Computed values

Cu3Sb (tricopper antimonide) [I4/mmm] was studied in MS-PBEl, where its average volume per atom equals 14.3 Å^3/atom. Within r²SCAN, Ba2PdRh [R3m] (+0.75% uniaxial strain along [1-100]) is found to have a D(E) averaged from about 0.2 eV below to about 0.2 eV above EF of 0.542 states/eV per atom, a mean magnitude of the group velocity on the Fermi surface of 3.082 10⁵ m/s, an E(ε) − E(0) of 0.315 meV per atom and a longitudinal stress in uniaxial tension (+) or compression (−) of 0.343 GPa. Within HSE06, GeTe4Zn2 [I-42m] (remark: without LO-TO splitting) is found to have a highest Γ-point phonon frequency of 234 1/cm. Cl6LiRbSn [P312] (-1.6% biaxial strain in the (0001) plane) was studied in OFR2, where its average volume per atom equals 28.5 Å^3/atom. Within r²SCAN, NaBC [P63/mmc] (+3% biaxial strain in the (0001) plane, other dimensions held) is found to have an average nearest-neighbor distance of 2.001 Å, a minimum first-shell coordination distance d_min of C of 1.669 Å and a distance from C to its farthest first-shell neighbor of 1.669 Å. NbTa2W3 [P4/mmm] was studied in OFR2 (remark: doubtful: it includes the strain energy of another functional's geometry), where its enthalpy of formation equals -0.08 eV/atom. Within r²SCAN, MgZnRb2F6 [Fm-3m] (remark: doubtful) is found to have a directionally averaged hole effective mass (harmonic mean) of 5.021 m₀. Pb4S2SeTe [I-42m] was studied in r²SCAN, where its lowest ω_opt(Γ) (< 0 if imaginary) equals -29.35 1/cm. Within GGA-PBEsol, PtAl4 [R-3m] is found to have an out-of-plane (c-axis) ρλ product of 7.570 10⁻¹⁶ Ω m². Within r²SCAN, AlAuCdTe3 [Cm] is found to have a ⟨dNN⟩ (Au site, 4-fold coordination) of 2.744 Å. Cd3Mg2S3Se2 [R3m] (-3% biaxial strain in the (0001) plane) was studied in HSE03, where its theoretical band gap equals 1.59 eV. Within LDA (VWN), AgLa2Pt [P4/mmm] is found to have a D(E) averaged from about 0.2 eV below to about 0.2 eV above EF of 1.016 states/eV per atom and a mean magnitude of the group velocity on the Fermi surface of 4.061 10⁵ m/s. Ge2InLiO6 [R3] was studied in SevenNet-0 (machine-learned potential), where its lowest ω_opt(Γ) (< 0 if imaginary) equals 152.2 1/cm. Within HISS, CaTiCu2Ge [I-4m2] (remark: without LO-TO splitting) is found to have a highest Γ-point phonon frequency of 252 1/cm. Within HSE06, Au2LiNaPb2Te4 [P2] (-2% uniaxial strain along [100]) is found to have an average volume per atom of 31.1 Å^3/atom. Al2AsGa2Sb3 [P3m1] was studied in LDA, where its bulk modulus B0 equals 59 GPa.